{"formula": "Cl-substituted m-HfO2(-111), initially bare, with 3.1 O per nm² removed and 2 Cl added for each", "case": "1.31 nm² supercell", "xc": "RPBE//r²SCAN+rVV10", "surface-modification-induced change in vacuum level relative to the electrostatic potential at the slab center [eV]": 1.16}
{"formula": "methyl-functionalized amorphous SiO2 (model of SiOCH) with 2.8 Si-CH3/nm² and 1.4 OH/nm²", "case": "C6H6 adsorbed, surface cell area 1.45 nm²", "xc": "HSE06-D3(BJ)//r²SCAN+rVV10", "remark": "not checked against measurements; one patch of a glass that a learned potential made; the slab may have a lower form", "adsorption energy of the intact molecule, negative when bound [eV]": -0.70}
{"formula": "a stack of SiO2 on Si0.5Ge0.5(001) strained to Si", "case": "interface 1", "xc": "r2SCAN", "remark": "one small model of the interface; the alloy is an ordered stand-in; the same calculation in HSE06 missed its lab check", "valence band edge of Si0.5Ge0.5 relative to that of amorphous SiO2 [eV]": 3.38, "E_CBM(a-SiO2) − E_CBM(Si0.5Ge0.5) [eV]": 2.57}
{"formula": "B in place of one Si atom in the top plane of the Ni/Si-terminated NiSi(111) surface", "case": "axes b < a < c", "xc": "BEEF-vdW on rescaled rev-vdW-DF2 geometries", "remark": "the same calculation in rev-vdW-DF2 missed its lab check on pure metals", "energy change on replacing one silicon atom with boron drawn from gaseous BH3 less 3/2 H2, the removed atom going to solid silicon [eV]": -0.09, "segregation energy ΔE_seg referenced to a like site 4.9 Å beneath the surface (negative values favour this site) [eV]": -0.54}
{"formula": "H-terminated Si(110) except at the reaction site", "case": "reaction C2H2(g) → C2H2* (addition to dangling bonds; one C atom bonds to each site) at two top atoms that surface each other across a trough (bare Si and bare Si), 1.25 nm² supercell", "xc": "transition-state theory on RPBE//r²SCAN+rVV10", "remark": "r2SCAN+rVV10 missed its lab check on barriers", "lg(r/s⁻¹) per free surface site, gas → TS, 1 Torr, 400 °C": 2.3, "lg(r/s⁻¹) per free surface site, gas → TS, 1 Torr, 600 °C": 2.8, "lg(r/s⁻¹) per free surface site, gas → TS, 1 Torr, 800 °C": 3.2, "lg(r/s⁻¹) per free surface site, gas → TS, 1 Torr, 1000 °C": 3.5}
{"formula": "CHCN* → CH* + CN* on Cu(111)", "xc": "rev-vdW-DF2", "remark": "this method missed its lab check", "activation barrier relative to the adsorbed reactant [eV]": 1.51}
{"formula": "2H-AlN", "case": "substitutional arsenic on the nitrogen site (As_N)", "xc": "DD-RSH-CAM", "PL FWHM (300 K, electron capture, initial charge +1) [eV]": 0.58}
{"formula": "zincite (ZnO)", "case": "nitrogen interstitial (N_i), charge +2, spin 1/2, about Cs symmetry, nucleus: O with 4 Zn at 1.93 to 1.97 Å, 2.71 Å from the atom with the most spin, mean of 2 alike", "xc": "PBEsol on HSE06 geometries", "remark": "this charge is never the stable one; the sign means little, as η is near 1", "nuclear quadrupole coupling constant of ¹⁷O [MHz]": -1.84}
{"formula": "aqueous-phase oxidation of GeH2(OH)-TeGeH3 (a model cluster for GeTe) with H2O2 at the Ge-Te bond", "case": "with 3 extra water molecules treated explicitly, 1 mol L⁻¹ etchant, oxidation via a multistep mechanism", "xc": "ωB97M-V/C-PCM//B3LYP-D4", "remark": "this method missed its lab check; B3LYP-D4 and ωB97M-V disagree, so the saddle may be misplaced; probably too high, as this functional overestimates saddles with a long O-O bond", "overall free-energy barrier ΔG‡ (25 °C, largest climb from the reactants or any earlier minimum) [kJ mol⁻¹]": 125.3, "log10 k (Eyring, per bond, k in s⁻¹, 25 °C, 1 M etchant)": -9.2}
{"formula": "F interstitial in amorphous In-Ga-Zn-O (In:Ga:Zn = 1:1:4)", "case": "at a site where it rests at charge -1 as a fluoride ion, with F bonded to Zn at 2.24 Å, In at 2.28 Å, In at 2.32 Å, In at 2.59 Å, Fermi level at the conduction band minimum, against ½F2", "xc": "r2SCAN", "remark": "a learned potential made the glass; not checked against measurements; one site in one model", "E_f (q = -1) [eV]": -3.03}
{"formula": "a-InGaZnO4 (low density, 5.24 g/cc)", "case": "In atom (neighbours O at 2.10, 2.14, 2.17, 2.19, 2.25 and 2.33 Å; nearest metal Zn at 3.00 Å), pristine structure from quench run 2", "xc": "HSE06 ΔSCF on r²SCAN geometries", "remark": "not checked against measurements; a learned potential made the glass", "ΔE_B(In 3d) with respect to the pristine-film In average [eV]": -0.07}
{"formula": "acid-hydrolytic rupture of the Si–N linkage of SiF3-NH2 (a molecular model of silicon nitride) by H3O⁺ in aqueous media", "case": "with 3 extra explicit water molecules and 1 M etchant, via an associative route other than the lowest route identified", "xc": "LC-ωPBE-D3(BJ)/SMD//B3LYP-D4", "remark": "this method missed its lab check; rough, as a constrained structure stands in for a saddle; a structure keeps a stray imaginary mode; probably too high, as the hydronium must stay beside the bond; ωB97M-V's Si-N barriers are far below those from measured etch rates", "overall free-energy barrier ΔG‡ (25 °C, largest climb from the reactants or any earlier minimum) [kJ mol⁻¹]": 66.2}
{"formula": "GaF3 + SiH4 → Ga(SiH3)F2 + HF (silylation, gas phase)", "xc": "CCSD(T)//ωB97X-D3(BJ)", "remark": "not checked against measurements; its basis overbinds saddles with such heavy atoms, so the barrier is probably too low", "enthalpy of the singlet transition state relative to the separated reactants at 298 K [kJ mol⁻¹]": 118.6}
{"formula": "interstitial O at the asymmetric 52.2° grain boundary (3 -4 0)/(2 -11 10) (Σ75) in fcc Rh", "case": "site ranked 2 of 164 from the most stable by a learned potential, 0.92 solute atoms per nm²", "xc": "LAK + Landauer transport", "remark": "the same calculation in r2SCAN missed its lab check on pure metals' clean boundaries; the solute changed the boundary's structure", "solute-induced increase in specific grain boundary resistance [fΩ m²]": 0.014, "areal resistance [fΩ m²]": 0.416, "mean electron reflectance with the (3 -4 0) grain as the incident side [%]": 49.6, "mean electron reflectance with the (2 -11 10) grain as the incident side [%]": 49.2, "area-normalized Landauer conductance [×10¹⁵ S/m²]": 1.186}
{"formula": "zinc-blende SiGe", "sg": "F-43m", "case": "defect pair of a germanium vacancy and a fluorine interstitial (V_Ge–F_i), ordered alloy, S = 1 center, net charge -1, symmetry ~Cs", "xc": "DD-PBE0 on HSE06 geometries", "net spin magnetization summed over all F sites [electrons]": 0.05, "net spin magnetization summed over all Ge sites [electrons]": 1.25, "net spin magnetization summed over all Si sites [electrons]": 0.71}
{"formula": "CuAu-type LiBi", "xc": "RPBE + Boltzmann transport with electron-phonon scattering", "remark": "the same calculation in r2SCAN missed its lab check", "ρ_a(295 K), phonon-limited [μΩ-cm]": 10.4, "c-axis phonon-limited resistivity at 295 K [μΩ-cm]": 23.6, "phonon-limited resistivity 3/Tr(σ) at 295 K [μΩ-cm]": 12.7, "electron mean free path λ at 295 K, from the ρλ product and the phonon-limited resistivity [nm]": 7.92}